aqueous cleavage of the Si-C bond of Si(OH)3-CH=CH2 (a cluster model of a low-k film, as made or after a plasma) by water, direct reaction in pure water with 3 more waters included explicitly, no intermediate adduct
functional: B3LYP-D4/C-PCM
remark: this method missed its lab check; a lower path may exist
Gibbs free energy increase at 25 °C between the two points that define the ωB97M-V barrier: 177.8 kJ mol⁻¹

amorphous oxide with a metal composition of In:Ga:Zn = 1:3:2, Zn atom (bonded to 4 O; to 5 O without the defect; 2.63 Å from the defect) at an O vacancy holding one H (charge +1; as H on metal; the missing O was bonded to 2 In, 1 Ga and 1 Zn; nearest metals Ga at 1.7 Å, In at 2.1 Å, In at 2.6 Å, Zn at 2.6 Å and Ga at 3.7 Å)
functional: DFT (r2SCAN)
remark: such values missed their lab check; a learned potential made the glass
nuclear quadrupole coupling constant C_Q of ⁶⁷Zn: 26.1 MHz
quadrupolar asymmetry parameter ηQ: 0.12

amorphous InGaZnO4 with a low mass density of 4.75 g cm⁻³, Ga atom (bonded to 4 O; 3.82 Å from the defect) at an O vacancy (charge 0; the missing O was bonded to 1 In and 2 Ga; nearest metals Ga at 1.5 Å, In at 1.9 Å, Ga at 2.7 Å, Zn at 3.2 Å and Zn at 3.3 Å)
functional: DFT (r2SCAN)
remark: such values missed their lab check; a learned potential made the glass; the sign means little, as η is near 1
gallium-71 quadrupolar coupling C_Q: 13.9 MHz
quadrupolar asymmetry parameter ηQ: 0.92

the aqueous cleavage of the Si-C bond of Si(OSiH3)(OH)2-CH3 (a cluster model of a low-k organosilicate) by OH⁻, 3 further explicit waters, etchant at 1 mol/L, associative path
functional: DLPNO-CCSD(T)/CBS//B3LYP-D4 plus ωB97M-V/SMD solvation
remark: this method missed its lab check
free energy of the pre-reaction complex with respect to the isolated reactants at 25 °C: -5.3 kJ mol⁻¹
relative Gibbs energy of TS1 (Si-O bond forming and H transfer, 25 °C, separated reactants taken as zero): 56.6 kJ mol⁻¹
free energy of the adduct intermediate relative to the isolated reactants at 25 °C: 27.5 kJ mol⁻¹
ΔG of TS2 vs. separated reactants (Si–C cleavage + H transfer, 25 °C): 123.6 kJ mol⁻¹
Gibbs free energy change from the separated reactants to the product complex at 25 °C: -102.3 kJ mol⁻¹

SiH3Cl adsorbed on Si-terminated TiSi(210) (axes b < c < a)
functional: r2SCAN+rVV10//rev-vdW-DF2
remark: the same calculation in rev-vdW-DF2 missed its lab check on binding energies
harmonic Gibbs free energy of adsorption at 10 Pa and 200 °C: -0.21 eV
harmonic Gibbs free energy of adsorption at 10 Pa and 300 °C: 0.05 eV
harmonic Gibbs free energy of adsorption at 10 Pa and 400 °C: 0.31 eV

amorphous indium zinc oxide with an atomic In:Zn ratio of 1:2, O atom (bonded to 4 In; 3.11 Å from the defect) at interstitial H (charge -1; as a hydroxyl; nearest metals Zn at 2.4 Å, Zn at 2.5 Å, In at 2.6 Å, In at 2.6 Å and In at 2.8 Å)
functional: HSE06 on r2SCAN geometries
remark: such values missed their lab check; a learned potential made the glass; it may ionize in a larger cell; metals trap two of the electrons, and in HSE06 such forms are almost never as stable as charge +1; includes a lasting rearrangement of the glass
¹⁷O QCC (C_Q): 4.42 MHz

an isolated pair of neutral Nb atoms, lowest electronic state found, relative to the separate atoms
functional: scalar-relativistic LDA
remark: not checked against measurements
interaction energy at a separation of 1.3 Å: 33.49 eV
interaction energy at a separation of 1.4 Å: 16.49 eV
interaction energy at a separation of 1.5 Å: 6.080 eV
interaction energy at a separation of 1.6 Å: -0.045 eV
interaction energy at a separation of 1.8 Å: -5.295 eV
interaction energy at a separation of 2 Å: -6.447 eV

gas-phase dissociative electron attachment e⁻ + MgH(OiPr) → Mg(OiPr)⁻ + H
functional: r2SCAN-D4//ωB97X-D3(BJ)
remark: not checked against measurements
thermochemical reaction threshold ΔE(0 K): 1.69 eV

first transition state in the aqueous cleavage of the Si-O bond of Si(CH3)(OH)2-OSiH3 (a cluster model of a low-k organosilicate) by H2PO4⁻, 3 further explicit waters, etchant at 1 mol/L, associative path; at this point: Si-O forms
functional: ωB97M-V/SMD//B3LYP-D4
Wiberg bond index (WBI) for the Si-O bond to the departing group: 0.63
IAO net charge q(Si) of the central atom: 1.79 e
leaving-oxygen IAO charge: -1.03 e
Wiberg bond index (WBI) for the incipient Si–O bond: 0.24

amorphous oxide with a metal composition of In:Ga:Zn = 5:1:6, Zn atom (bonded to 4 O; 3.56 Å from the defect) at an O vacancy holding two H (charge 0; as two H on metals; the missing O was bonded to 2 In and 1 Ga; nearest metals Ga at 1.8 Å, In at 2.1 Å, Zn at 3.0 Å, In at 3.2 Å and Zn at 3.4 Å)
functional: DFT (r2SCAN)
remark: such values missed their lab check; a learned potential made the glass; includes a lasting rearrangement of the glass
nuclear quadrupole coupling constant C_Q of ⁶⁷Zn: 17.5 MHz
quadrupolar asymmetry parameter ηQ: 0.08

Mo(110) (clean) vs. a-SiO2 (4.1 OH nm⁻²), initial uptake of tricarbonyl(trimethylenemethane)ruthenium with no inhibitor, under 10 Pa of precursor
functional: transition-state theory on r2SCAN+rVV10 (no better than guessing on published processes)
remark: this method missed its lab check on sticking probabilities; first steps on ideal surfaces, not a film's selectivity; one patch of a glass that a learned potential made; the limits are for a further step that takes 1 s or no time; the reference surface relaxed to a lower form; the slab has a lower form; this approach missed its lab check on selectivity; uptake on Mo(110) may be too high
lower bound on log10(r_uptake on Mo(110) / r_uptake on SiO2) at 250 °C: 7.3
lower bound on log10(r_uptake on Mo(110) / r_uptake on SiO2) at 350 °C: 7.0
upper limit of log10 of the uptake rate on Mo(110) over that on SiO2 at 250 °C: 8.8
upper limit of log10 of the uptake rate on Mo(110) over that on SiO2 at 350 °C: 10.3

wurtzite AlN:Hf with 12.5% cation-site substitution and 4.17% of cation sites vacant for charge compensation, fully relaxed, single Al40Hf6N48 SQS, single domain
functional: DFT (r2SCAN)
remark: not checked against measurements
piezoelectric stress coefficient e33: 2.30 C/m2
piezoelectric stress coefficient e31: -0.56 C/m2
piezoelectric stress coefficient e15: -0.23 C/m2
e31,f: -1.54 C/m2

platinum (Fm-3m, #225), unsupported Ø 0.44 nm nanowire with [111] axial orientation, made, periodic cell containing 7 atoms
functional: r2SCAN on rescaled PBEsol geometries
Fermi-level DOS per atom: 0.791 states/(eV atom)

clean Si(001)-2×1, reaction SiH3CH3(g) → SiH2CH3* + H* (dissociative adsorption) at the two atoms of one dimer (bare Si and bare Si), 2.36 nm² cell
functional: RPBE//r2SCAN+rVV10
remark: not checked against measurements
adsorption energy before reaction (negative if bound): 0.07 eV
reaction energy from separated reactants to product: -1.67 eV

reaction Cu(CF3C(O)CC(CF3)O)(vtms)* → Cu(vtms)* + CF3C(O)CC(CF3)O* on Al-terminated θ-CuAl2(001), vtms: vinyltrimethylsilane, SiC5H12
functional: harmonic transition-state theory on rev-vdW-DF2
remark: this method missed its lab check on barriers
log10 of the rate constant of the forward reaction in s⁻¹ at 200 °C: 4.4
log10 of the rate constant of the forward reaction in s⁻¹ at 300 °C: 6.0
log10 of the rate constant of the forward reaction in s⁻¹ at 400 °C: 7.2
log10 of the reverse rate constant in s⁻¹ at 300 °C, per site at unit coverages: 1.0

gaseous Ni(OMe), name: methoxonickel
functional: binary-encounter-Bethe (BEB) theory on Hartree-Fock orbitals with an ωB97M-V threshold
remark: not checked against measurements; Hartree-Fock's electronic state may differ from DFT's
maximum total electron-impact ionization cross section: 7.64 Å²
electron energy at which the ionization cross section peaks: 82 eV

TiO + Br⁻ channel of DEA to gaseous TiOBr
functional: B2GP-PLYP-D3(BJ)//ωB97X-D3(BJ)
remark: not checked against measurements
thermochemical reaction threshold ΔE(0 K): 0.77 eV

bare α-Al2O3(0001), Cl atom (in Cl2HSi; bonded to Si, and to Al of the surface; one of 2 alike) of reacted SiHCl3 (split into Cl2HSi (on Al and O) and Cl (on Al)), coverage 0.73 per nm²
functional: r2SCAN+rVV10
remark: other products may be lower
bond length d(Cl-Si): 2.14 Å
distance from adsorbate Cl to the bonded surface Al atom: 2.53 Å
height h above the top non-H atom of the adsorbate-free slab: 2.5 Å

the gas-phase reaction TaBr4 → TaBr3 + Br
functional: a collision-limit estimate on r2SCAN-D4//PBE0-D3(BJ)
remark: not checked against measurements; a ground state's spin is unsure
log10(k∞,max/s⁻¹) at 200 °C: -24.0
log10(k∞,max/s⁻¹) at 300 °C: -16.8
log10(k∞,max/s⁻¹) at 400 °C: -11.7

bare (10-10) face of AlN, C atom (bonded to H, 2 C and Ru; one of 5 alike) of intact adsorbed RuCp2, θ = 1.08 nm⁻²
functional: HSE06 ΔSCF on r2SCAN+rVV10 geometries
remark: not checked against measurements; partly dissociated, with a bond stretched by over 18%
core-level C 1s binding-energy shift (relative to C bonded to H, 2 C and Ru in gaseous RuCp2): 0.80 eV

reaction Ru(CO)5(g) + 5/2 O2(g) → Ru(s) + 5 CO2(g)
functional: ωB97M(2) with measured sublimation enthalpies
remark: the same calculation in ωB97M-V missed its lab check
heat of reaction at 298 K (ΔH): -12.22 eV

amorphous oxide with a metal composition of In:Ga:Zn = 2:1:2, O atom (bonded to 2 In and 2 Zn; 3.31 Å from the defect) at an O vacancy (charge +2; the missing O was bonded to 2 In and 2 Zn; nearest metals Zn at 1.8 Å, In at 2.3 Å, Zn at 2.9 Å, In at 2.9 Å and Zn at 3.2 Å)
functional: HSE06 on r2SCAN geometries
remark: such values missed their lab check; a learned potential made the glass
¹⁷O QCC (C_Q): -1.35 MHz

polar orthorhombic Hf0.5Zr0.5O2 (space group Pca2_1) with 3.12% of the cations replaced by Ga and 1.56% of the anions replaced by F, unstressed, one Zr16Hf15GaO63F SQS, uniform polarization inversion, SA-type oxygen displacement across the cation planes, Pbcm structure on the path
functional: DFT (r2SCAN)
remark: not checked against measurements
polarization reversal barrier: 152.0 meV per formula unit
E_reversed − E_initial (dopants fixed in place): -0.7 meV per formula unit
Ps along c (ΔP/2): 70.1 μC cm⁻²

Pca2₁ Hf0.5Zr0.5O2 with 12.5% Ce on the cation sites, (111) film, 0% biaxial strain, Hf14Zr14Ce4O64 SQS cell, single domain, axis 1 = long axis, axis 3 ∥ P (fluorite reference)
functional: DFT-PBEsol
remark: not checked against measurements
out-of-plane d33,f of a substrate-clamped film: -2.26 pm/V